crystal, symmetry, case, method, remark, "calculated direct gap Eg,dir [eV]"
YScV2O8, I-4, +0.75% (001) biaxial strain, hybrid DFT (HSE06), -, 4.125
TlInCd2F4Cl2, I4mm, 1 GPa, RS-DDH+SOC, -, 4.073
Sc5Al2N7, R-3m, +1.5% biaxial strain in the (0001) plane, mTASK, -, 2.473
Mg2CdZnO4, R3m, -, hybrid DFT (HSE06), -, 3.120
Rb2HfBr6, I4/m, -, DFT-PBEsol, -, 3.152
ordered In0.5GaAl0.5O3, R-3, -, DFT-PBEsol, -, 2.829
Cs2BiOF5, I4mm, -, GW (G₀W₀@HSE06), -, 5.752
ordered GeSe0.5Te0.5, R3m, -1.5% uniaxial strain parallel to [1-100], LAK, doubtful: the gap is so narrow that the bands may be crossed or inverted, 1.264
HfTi2Pt4As4, I-42m, -, DFT-PBEsol, -, 0.592
InAu2AsTe4, P1, -, GW (G₀W₀@PBE), -, 0.764
CsAlS2, C2/c, -, GW (G₀W₀@HSE06), -, 5.614
ordered YSc0.5In0.5N2, P4/mmm, "-1.5% equibiaxial strain in (001), other strain components zero", M06-2X, -, 4.424